TiNbGe₄ (F222, No. 22) by r2SCAN => density of states N(E) averaged over approximately EF ± 0.4 eV 0.327 states/eV per atom
PdNiSi₂ (P2₁/m, No. 11), neutral Pd monovacancy, periodic cell with 32 atoms by r2SCAN => density of states N(E) averaged over approximately EF ± 0.4 eV 0.308 states/eV per atom